Computed values

rhombohedral AlGa2As3 (space group R3), In on the Al site (In_Al) (site 2 of 2), sublattice concentration 1/4
functional: LDA
remark: doubtful: it includes the strain energy of another functional's geometry
ΔE_sub: 0.61 eV

L12 Fe3Ge, Ag on the Fe site (Ag_Fe), sublattice concentration 1/24
functional: MS-B86bl
remark: doubtful: it includes the strain energy of another functional's geometry
ΔE_sub: 1.72 eV

monoclinic MnSc2S4 (space group C2/m), N on the S site (N_S) (4-fold site), sublattice concentration 1/16
functional: PBEsol
ΔE_sub: 1.58 eV

trigonal Li2Sb (space group P31c), Cu on the Li site (Cu_Li) (13-fold site), sublattice concentration 1/36
functional: r2SCAN
remark: doubtful
ΔE_sub: 1.63 eV